{"compound": "potassium thallium tantalum oxide KTl2TaO4", "space_group": "Cm", "system": "(001) plane strained biaxially by -0.5%", "method": "AK13", "calculated direct gap E_g,dir [eV]": 4.702}
{"compound": "RbK2H3", "space_group": "Immm", "method": "hybrid DFT (HSE06)", "calculated direct gap E_g,dir [eV]": 3.763}